{"formula": "TiO2 in the rutile structure with Al on 1 of the Ti sites and F on 1 of the O sites in 8 formula units", "case": "lowest-energy arrangement considered, 0% biaxial epitaxial strain, (110) film, space group Cm, No. 8, ideal rutile axes ordered a ≤ b", "xc": "r²SCAN+rVV10", "remark": "not checked against measurements; undoped rutile TiO2 comes out much too soft; includes local shifts around the defects", "average a-axis polar displacement of titanium atoms [Å]": 0.013, "average polar displacement of Ti along b [Å]": 0.013, "mean Ti polar displacement ⟨uc⟩ [Å]": 0.052}
{"formula": "free-standing (111) slab of polar orthorhombic (Pca21) ZrO2 with 5 cation layers", "case": "1×2 slab, polar c axis, 3 added F⁻ at the positive face and as many F on O sites at the negative face per 92 Å² cell", "xc": "r²SCAN on r²SCAN+rVV10 geometries", "remark": "not checked against measurements", "total energy of the corresponding bulk phase relative to the bulk m-phase (P21/c) [meV per cation]": 50.0, "vacuum level of the positively polarized surface relative to the negatively polarized surface [eV]": 0.38}
{"formula": "TiO2 in the anatase structure", "case": "(001) film, -0.5% epitaxial strain, I41/amd phase, ideal anatase axes, a ≤ b", "xc": "LDA", "remark": "the same calculation in r2SCAN+rVV10 missed its lab check; r2SCAN+rVV10 missed a lab check of how strain shifts anatase's soft mode", "frequency of the a-polarised soft phonon [1/cm]": 247, "soft-mode frequency along the b axis [1/cm]": 247, "frequency of the soft mode polarized along c [1/cm]": 344, "soft-mode dielectric strength normalised to the sum over all polar phonons (E ∥ a)": 0.71, "soft-mode dielectric strength normalised to the sum over all polar phonons (E ∥ b)": 0.71, "proportion of the ionic dielectric response along c arising from the soft phonon": 1}
{"formula": "Si(110) surface with its remaining dangling bonds terminated by H", "case": "reaction GeH3* + H* → GeH2* + H2(g) (elimination from an adsorbed fragment; the group's H leaves with the other site's H) at two bonded surface atoms (Si-GeH3 and Si-H), 1.25 nm² surface cell", "xc": "rev-vdW-DF2//r²SCAN+rVV10", "remark": "not checked against measurements; may be too high, as the path was followed without spin; the path's product lies well above the lowest", "Eb,rev referenced to the adsorbed products [eV]": 0.12}